We ran DFT (r2SCAN) on N at the (10-11)[1-210] symmetric tilt grain boundary in hcp Ru (most stable interstitial site, one solute atom per 0.66 nm²) (remark: this method missed its lab check) and found that its segregation energy from an interstitial site in bulk Ru (negative if bound) is -0.69 eV.